Q: What does ωB97M-V/C-PCM//B3LYP-D4 give for hydrolytic cleavage of the silicon–nitrogen bond of the SiCN model compound SiF$_3$-N(CH$_3$)SiH$_3$ facilitated by aqueous H$_3$PO$_4$ (1 M etchant, 3 more waters treated explicitly, associative channel) (remark: this method missed its lab check)?
A: The Int3 adduct free energy vs. free reactants (25 °C) is -37.7 kJ mol⁻¹, the free energy of the fourth transition state (Si–O bond breaking with hydrogen transfer) with respect to the isolated reactants at 25 °C is 7.6 kJ mol⁻¹, the ΔG for forming the fourth intermediate, an adduct, from the isolated reactants at 25 °C is -11.1 kJ mol⁻¹ and the Gibbs free energy of the product complex relative to the separated reactants at 25 °C is -23.7 kJ mol⁻¹.

Q: What does r2SCAN give for a Zn atom (bonded to 5 O; 3.52 Å from the defect) at an O vacancy holding one H (charge -1; as H on metal; the missing O was bonded to 1 Ga and 2 Zn; nearest metals Zn at 1.2 Å, Zn at 1.8 Å, Ga at 1.9 Å, Zn at 3.3 Å and Ga at 3.8 Å) in low-density amorphous InGaZnO$_4$ (5.53 g/cm³) (remark: not checked against measurements; a learned potential made the glass; it may ionize in a larger cell; metals trap two of the electrons, and in HSE06 such forms are almost never as stable as charge +1; without the cell's charged background, about 0.2 eV higher per unit of positive charge; with the core hole its sign may differ)?
A: The initial-state Zn 1s core-level binding energy shift relative to the Zn average in the defect-free film is -0.12 eV and the initial-state ΔBE(Zn 1s) vs. the same atom without the defect is -0.12 eV.

Q: What does harmonic transition-state theory on RPBE//rev-vdW-DF2 give for the reaction RhCl(CO)* → RhCl* + CO* on Si-terminated MnP-type RhSi(011) (axes b < a < c) precovered with 3.8 Cl per nm² (periodic surface cell of 1.58 square nanometres) (remark: the barrier may be too high, as the path starts above the reactants' lowest state; the saddle has no imaginary mode on a rigid slab)?
A: The log10(k$_f$/s⁻¹) at 200 °C is 1.1, the log10(k$_f$/s⁻¹) at 300 °C is 3.1, the log10(k$_f$/s⁻¹) at 400 °C is 4.5 and the lg(k$_{rev}$/s⁻¹) at 300 °C, site-normalised, unit coverages is 6.5.

Task: estimate the r2SCAN on HSE06 geometries result for the C-Ca pair (C$_\text{O}$–Ca$_\text{Al}$) in α-Al$_2$O$_3$ (charge 0, spin 1/2, about C1 symmetry, nucleus: O with 4 Al at 1.85 to 1.96 Å, 2.58 Å from the atom with the most spin) (remark: this charge is never the stable one; in a test radical the isotropic part was over 25% off the all-electron value).
Answer: ¹⁷O Fermi contact term -28.0 MHz and ¹⁷O anisotropic hfi parameter (A∥ − a)/2 -7.66 MHz

Task: estimate the rev-vdW-DF2 result for an ordered monolayer of the thiol C11H24S (R-SH → RS* + ½ H2, R = undecyl) on unmodified RuAl (110) surface (3.99 molecules/nm², 1 per cell) (remark: not checked against measurements; r2SCAN+rVV10's magnetism here may be an artefact).
Answer: monolayer formation energy per molecule from the uncoated substrate and the vapor (negative values favorable) -3.03 eV, areal reaction energy ΔE/A (uncoated surface and gas as reference, ΔE < 0 favorable) -12.1 eV/nm² and surface work function prior to functionalisation 4.97 eV

Q: What does ωB97M-V//r2SCAN+rVV10 give for the reaction Pb* + 2 F* + 2 H(Me2amd)(g) → Pb vacancy + Pb(Me2amd)2(g) + 2 HF(g) (Me2amd = N,N'-dimethylacetamidinate) at a top Pb atom (originally bonded to 7 F) on (111) face of β-PbF$_2$ (in-plane supercell area: 1.35 nm2) (remark: r2SCAN+rVV10 missed its lab check on which materials etch; may include a rearrangement of the surface; the vacancy's form may be peculiar to r2SCAN+rVV10)?
A: The overall reaction energy, normalised to the number of atoms removed is 3.41 eV.

Q: What does HSE06 give for the C-Ge pair (C$_\text{Si}$–Ge$_\text{Si}$) in α-quartz SiO$_2$ (minimum-energy configuration at every charge state) (remark: not checked against measurements)?
A: The relaxation volume at charge +1, Fermi level at the top of the valence band is -16.2 Å^3 and the relaxation volume at charge +1, Fermi level at the bottom of the conduction band is 0.6 Å^3.

Q: What does r2SCAN on r2SCAN+rVV10 geometries give for the reaction Si-C + HBr → Si-Br + H-C of one molecule with one Si-C bond in Si$_{40}$O$_{40}$N$_{18}$C$_{10}$H$_{14}$ model of amorphous SiOCN with 11 at.% hydrogen (reacting bond 1.98 Å, picked for a low TS and a low product, attacked Si CN = 2 O + 1 N + 1 C, leaving C CN = 2 H + 2 Si, angles to the bond 97°/109°/140°) (remark: barely checked against measurements; the glass is a bond-switching model; probably about 0.2 eV too low, to judge by coupled cluster on molecules)?
A: The E$_{TS}$ (vs. free gas + empty glass) is 0.81 eV and the E$_{act}$ with respect to the molecule's most favorable state next to the bond is 1.09 eV.

Task: estimate the r2SCAN+rVV10//rev-vdW-DF2 result for the reaction Ni(Me-amd)2(g) + 11 AlH(CH3)2(g) → NiAl3(s) + 2 Al(Me-amd)(CH3)2(g) + 6 Al(CH3)3(g) + 11/2 H2(g) (Me-amd: N,N'-dimethylacetamidinate) (remark: this method missed its lab check, putting depositions too far uphill).
Answer: E$_{elec}$(products) − E$_{elec}$(reactants) -11.26 eV, reaction free energy at 200 °C with each gas at 1 bar -10.62 eV, reaction free energy at 300 °C with each gas at 1 bar -10.55 eV and reaction free energy at 400 °C with each gas at 1 bar -10.48 eV

Q: What does HSE06 give for the La-Ta pair (La$_\text{Hf}$–Ta$_\text{Hf}$) in o-HfO$_2$ (Pca2$_1$) (minimum-energy configuration at every charge state) (remark: not checked against measurements)?
A: The charge-state transition level (-/3-) referenced to the VBM is 5.25 eV, the shift per unit pressure of the (-1/-3) defect level measured from the valence band edge, E$_T$ − E$_V$ is 15 meV/GPa and the pressure coefficient of E$_C$ − ε(-1/-3) is -7 meV/GPa.

Task: estimate the HSE06 result for a Si interstitial (Si$_\text{i}$) in ordered Mg$_{0.125}$Zn$_{0.875}$Se (F$\bar{4}$3m) (ordered structure, atoms exchanged with the bulk elements) (remark: a lower state may be missing; not checked against measurements).
Answer: formation energy (E$_F$ = E$_g$/2) 3.66 eV, thermodynamically stable charge state at E$_F$ = E$_{VBM}$ + E$_g$/2 2 e, formation energy (charge +2, Fermi level at VBM) 1.16 eV and formation energy (charge 0, Fermi level at VBM) 4.26 eV

Q: What does r2SCAN+rVV10 give for the band of the antisymmetric deformation of CH3 bonded to Si (6 modes per cell) at the reacting site after the step O-H* + SiMe3(NMe2) → O-SiMe3* + HNMe2 on hydroxylated (001) surface of monoclinic ZrO$_2$ with 7.5 bridging OH groups per nm² (slab model with a cell area of 1.1 nm²) (remark: such values missed their lab check in r2SCAN+rVV10; the product may have lower forms)?
A: The min. harmonic freq. in the band is 1432 cm^-1, the upper end of the band's harmonic frequency range is 1464 cm^-1, the harmonic infrared absorption frequency for surface-normal polarisation is 1459 cm^-1 and the harmonic frequency for in-plane polarization is 1450 cm^-1.

Task: estimate the PBEsol result for Al-doped rutile TiO$_2$ with 2 Al replacing Ti and 1 O vacancy per 8 formula units ((101) film strained to lattice-match MoO$_2$, minimum-energy configuration among those sampled, P1 space group, ideal rutile coordinate system) (remark: not checked against measurements; the film keeps a shear from its dopants' order).
Answer: lattice parameter a 4.625 Å, b-axis length 4.847 Å and lattice constant c 2.906 Å

Task: estimate the r2SCAN on HSE06 geometries result for the Li-Na pair (Li$_\text{Zn}$–Na$_\text{Zn}$) in B4 ZnO (charge -1, spin 1/2, about C1 symmetry, nucleus: Na with 4 O at 2.15 to 2.28 Å, part of the defect, 2.28 Å from the atom with the most spin).
Answer: C$_Q$(²³Na) 2.89 MHz and net unpaired spin inside the atomic Voronoi polyhedron 0.006 electrons

Q: What does HSE06 give for Ge-site Zn (Zn$_\text{Ge}$) in tetragonal GeO$_2$ (overall spin moment 1 μB when the defect charge is -1, 0 μB when it is -2) (remark: such energies were too low in their lab check)?
A: The E$_{em}$^vert (e⁻ capture, initial q = -1) is 2.04 eV, the vertical absorption energy for exciting an electron from the defect at charge -2 to the conduction band is 3.47 eV, the vertical emission energy for radiative capture of a hole by the defect in charge state -2 is 0.30 eV and the vertical hole photoionization energy of the defect in charge state -1 is 1.73 eV.

Task: estimate the r2SCAN result for the recoil ejection of H from the surface of HBr/Si(100) at a coverage of 3.4 HBr per nm² (starting from the clean p(2×2) buckled-dimer surface) (H knocked outward at 0° to the surface normal, starting 0.62 Å below the highest atom, 1 H-Si bond to the substrate, 1.18 nm² supercell at 0 K) (remark: this method missed its lab check on differences between elements' cohesive energies).
Answer: unrelaxed removal energy of neutral H (all atoms fixed) 3.52 eV

Task: estimate the r2SCAN result for the O-H pair (O$_\text{As}$–H$_\text{i}$) in zinc blende GaAs (F$\bar{4}$3m) (charge +2, Cs symmetry, atom: the defect's H, with 1 O as neighbours).
Answer: Einstein wavenumber ν̃_E in the stiffest direction with the remaining atoms held fixed 3496 cm^-1, second-highest vibrational wavenumber from the single-atom partial Hessian (all other atoms frozen) 970 cm^-1 and Einstein wavenumber along the softest principal axis (all other atoms fixed) 481 cm^-1

Q: What does PBEsol on HSE06 geometries give for B on Al's site next to Zr on Al's site in wurtzite AlN (P63mc) (charge 0, spin 1/2, about C1 symmetry, nucleus: Zr with 5 N at 2.08 to 2.77 Å, part of the defect and with the most spin) (remark: hardly checked against measurements for such a metal; much of the isotropic part may be the PAW potential's error; the isotropic part is numerically unsure by about 3 MHz; the orbital term is left out, and may be large; the isotropic part lacks core polarization)?
A: The ⁹¹Zr Fermi contact term A$_{iso}$ is 34.9 MHz.

Q: What does r2SCAN on r2SCAN+rVV10 geometries give for an N atom (in C9H24HfN3; bonded to 2 C and Hf; accepting an H bond from O; one of 3 alike) of the adsorbed product of the step O-H* + Hf(NEtMe)4 → O-Hf(NEtMe)3* + HNEtMe on hydroxylated hexagonal La2O3(0001), with 10.0 OH per nm² (coverage 0.83 per nm²) (remark: one of several forms of this termination; the surface is metastable, as it has a lower form; the product may have lower forms; a little less sure, as it converged slowly)?
A: The Bader atomic charge q(N) in the core-hole final state, hole charge counted is -1.21 e and the gain in QTAIM electron population of the adsorbate due to the core hole (exaggerates the charge transfer) is 0.17.

Task: estimate the rev-vdW-DF2 result for titanium substituting for Si at the coincidence-matched interface of Si-terminated CoSi$_2$(111) and two sheets of graphene (1.10 nm² per solute atom, 3:7 coincidence of surface unit cells, 10.9° in-plane rotation, strain in graphene of 0.1% and 0.1%) (remark: not checked against measurements; an idealized interface, with no sites tried inside the graphene).
Answer: min E$_{seg}$ vs. substitutional solute in bulk CoSi$_2$ (E$_{seg}$ < 0: segregation favored) -0.16 eV

Task: estimate the LAK on r2SCAN geometries result for MgZnO2 (Pmc21) with Sn on 3.12% of the Mg sites (6.6×10²⁰ cm⁻³) (ordered alloy, periodic array of neutral dopants, at the undoped r2SCAN lattice, no spin-orbit coupling) (remark: not checked against measurements).
Answer: energy shift of the top of the valence band on doping, with the cores of the host atoms lined up -0.006 eV, spectral weight P$_{Km}$(k) of the valence band edge state 95 % and Sn contribution to the valence band maximum 0.0 %

Task: estimate the LAK on r2SCAN geometries result for a Ga atom (bonded to 4 O; 3.87 Å from the defect) at interstitial H (charge -1; as H on metal; nearest metals Zn at 1.6 Å, Zn at 1.8 Å, Zn at 3.0 Å, Zn at 3.6 Å and Ga at 3.7 Å) in a-InGaZnO (In:Ga:Zn = 3:1:2) (remark: such values missed their lab check; a learned potential made the glass; usually not the lowest form at this charge; includes a lasting rearrangement of the glass).
Answer: ⁷¹Ga C_Q 19.1 MHz

Task: estimate the B3LYP-D4/C-PCM result for the aqueous oxidation of the Si-B bond of SiH2(OH)-BH3⁻ (a cluster model of boron-doped silicon) by H2O2 with HF (concerted oxidation pathway, 3 extra explicit waters, 1 mol L⁻¹ pre-associated etchant) (remark: this method missed its lab check; another of the molecules may react from a side branch more easily; B3LYP-D4 and ωB97M-V disagree, so the saddle may be misplaced).
Answer: ΔG at 25 °C from the lower to the upper of the two points defining the ωB97M-V barrier 100.3 kJ mol⁻¹

Q: What does TASK on r2SCAN geometries give for ZnTe (space group F-43m) doped with 2.8×10²⁰ cm⁻³ Ga occupying 1.56% of the Zn sublattice (without spin-orbit coupling, r2SCAN+rVV10 cell size and shape kept as before doping, periodically spaced neutral dopants) (remark: not checked against measurements)?
A: The computed mean height above the valence band edge of the majority-spin impurity band in the forbidden gap is 1.81 eV, the computed in-gap impurity band minimum above the VBM (majority spin) is 1.61 eV, the computed upper edge of the majority-spin impurity band in the gap, measured from the valence band maximum is 1.86 eV, the degree of filling of the spin-majority impurity band in the forbidden gap is 100 %, the Ga contribution to the majority-spin impurity band in the band gap is 31 % and the contribution from the neighbours of Ga to the impurity band in the band gap (majority spin) is 51 %.